formula & symmetry & case & measured & method & remark & result \\
\hline
AgSrP & P6$_3$/mmc & Fe$_\text{Ag}$ defect & - & r2SCAN with HSE06 band edges & - & unpaired electron number in the q = +1 state 4; unpaired electron number in the q = 0 state 3 \\
AlZnON & Pmc2$_1$ & Ni$_\text{Zn}$ defect & - & r2SCAN with HSE06 band edges & further charges may be stable & (+/0) CTL above the VBM 0.99 eV; donor ionization energy (+/0) 2.45 eV; acceptor ionization energy (0/-) 3.06 eV; (0/-) CTL below the CBM 0.38 eV \\
4H-Ge & - & Li$_\text{i}$ defect & Ge (Fd-3m): defect level below the conduction band 0.0093 eV (for Li, donor, interstitial, dilute limit), defect level below the conduction band 0.0093 eV (for Li, donor, interstitial) & HSE06 hybrid DFT & - & (+/0) CTL above the VBM 0.57 eV; donor ionization energy (+/0) 0.00 eV \\
CrCl$_2$ (010) surface & Pnnm & Cl termination above Cr & - & r2SCAN+U & - & γ$_{surf}$ 0.11 J m⁻² \\
ordered ZnTe$_{0.2}$Se$_{0.8}$ & I$\bar{4}$m2 & substitutional vanadium impurity at the Zn site, Wyckoff position 4e at (0, 0, 0.19) & - & r2SCAN with HSE06 band edges & - & (+/0) CTL above the VBM 1.06 eV; donor ionization energy (+/0) 1.01 eV \\
BaGa2Ge2O8 & P21/c & N on O's site, site 4e at 0.01 0.08 0.3 & - & HSE06 hybrid DFT & - & (3+/2+) CTL above the VBM 1.27 eV; (3+/2+) CTL below the CBM 4.05 eV; acceptor ionization energy (0/-) 3.26 eV; (0/-) CTL below the CBM 2.06 eV \\
ilmenite-type TiZnO$_3$ & - & neutral V$_\text{O}$ defect, under oxygen-rich conditions & - & r2SCAN meta-GGA & - & formation energy of the unrelaxed defect 5.85 eV; Δμ$_{tot}$ 0.0 Bohr magnetons \\
BiScO3 & R3c & Sn on Bi's site, in the growth that favours it most & - & r2SCAN with HSE06 band edges & - & E$_{form}$ at the VBM (q = +1) -0.81 eV; E$_{form}$ at the VBM (q = 0) 2.12 eV; E$_{form}$ at the VBM (q = -1) 4.17 eV \\
SnHgAg$_2$Se$_2$S$_2$ (010) surface & Fmm2 & HgSnS$_2$ termination above Ag$_2$Se$_2$ & - & r2SCAN+rVV10 & - & work function φ 5.45 eV \\
cubic Ca$_2$Ge & - & Li$_\text{Ca}$ defect & - & r2SCAN with HSE06 band edges & - & unpaired electron number in the q = 0 state 1; unpaired electron number in the q = -1 state 0.00 \\
perovskite CaZrS3 & Pnma & Zr vacancy, in the growth that favours it most & - & r2SCAN with HSE06 band edges & - & E$_{form}$ at the VBM (q = -2) 5.70 eV; E$_{form}$ at the VBM (q = -4) 7.26 eV \\
diamond-cubic C & - & migration of the N$_\text{C}$–V$_\text{C}$ pair, neutral, unpaired electrons: 1 & - & HSE06 hybrid DFT & - & migration barrier in all three dimensions 5.75 eV; highest solute-jump saddle-point energy E$_{sp}$ 4.88 eV \\
RhNiSr$_3$O$_6$ (11$\bar{2}$0) surface & R$\bar{3}$c & 2 Sr termination above 2 O & - & r2SCAN meta-GGA & - & average surface stress (f$_{xx}$ + f$_{yy}$)/2 (positive in tension) 1.5 N/m \\
Ga$_3$Co (100) surface & P4$_2$/mnm & 2 Ga termination above CoGa$_2$ & - & r2SCAN meta-GGA & - & work function φ 4.71 eV \\
ordered Sc$_{0.125}$Al$_{0.875}$N & Cm & N$_\text{Al}$ defect, lattice site 2a (0.51 0 0.01), growth environment most favourable for its incorporation & - & r2SCAN with HSE06 band edges & - & formation energy with the Fermi level at midgap 7.46 eV \\
ordered Mg$_{0.5}$Cd$_{0.5}$Te & Cm & Li$_\text{Cd}$ defect, site at 0.5 0 0.5, multiplicity 2, Wyckoff letter a & - & HSE06 hybrid DFT & further charges may be stable & (+/-) CTL above the VBM 0.17 eV; (+/-) CTL below the CBM 2.22 eV \\
TiP-type HfP (10$\bar{1}$1) surface & P6$_3$/mmc & half a plane of P termination above P and Hf & - & r2SCAN meta-GGA & - & work function φ 4.46 eV \\
SnCuAg$_2$Se$_4$ (110) surface & I$\bar{4}$ & half a plane of Se termination above AgSn & - & r2SCAN+rVV10 & - & work function φ 5.26 eV \\
Ta$_2$Sb$_2$S$_7$ & Imm2 & V$_\text{Ta}$ defect, site at 0 0 0, multiplicity 2, Wyckoff letter a & - & r2SCAN+rVV10 with HSE06 band edges & further charges may be stable & (+/-) CTL above the VBM 0.33 eV; (+/-) CTL below the CBM 0.32 eV; (-/3-) CTL above the VBM 0.50 eV; (-/3-) CTL below the CBM 0.15 eV \\
SnSe$_2$ & R$\bar{3}$m & neutral V$_\text{Se}$ defect, under selenium-rich conditions & - & r2SCAN+rVV10 & - & formation energy of the unrelaxed defect 1.91 eV; Δμ$_{tot}$ 0.0 Bohr magnetons \\
kesterite SnBeCu$_2$Se$_4$ (110) surface & - & Se termination above CuBe, from the bulk band edges & - & r2SCAN meta-GGA & - & VBM depth below vacuum 5.58 eV \\
FeK$_3$O$_4$ (001) surface & Pnma & K$_2$O termination above O & - & r2SCAN+U & - & out-of-plane displacement of outer oxygen atoms (positive away from the slab centre) 0.08 Å \\
Cu2MgSiTeSe3 & Cm & (001) surface, ending in half a plane of Cu over TeSe, from the bulk band edges & - & HSE06 hybrid DFT & - & VBM depth below vacuum 5.21 eV \\
ZnBeTe2 & Pmn21 & Te on Zn's site & - & HSE06 hybrid DFT & - & (2+/+) CTL above the VBM 0.17 eV; (2+/+) CTL below the CBM 2.45 eV; (+/0) CTL above the VBM 0.47 eV; donor ionization energy (+/0) 2.16 eV; acceptor ionization energy (0/-) 1.53 eV; (0/-) CTL below the CBM 1.10 eV \\